DFT results

Q: What does HSE06 hybrid DFT give for an O vacancy with 2 N in place of 2 O beside it near the interface of monoclinic HfO2(001) on amorphous SiO2 (d = 0.7 Å from interface 1 into m-HfO2) (remark: one site in one model; involves a charge at which two N have bonded as N2 or its anion; the defect moves or rebonds away from this site; this method missed its lab check)?
A: The E_t − E_V (+6/+5, m-HfO2) is 0.48 eV.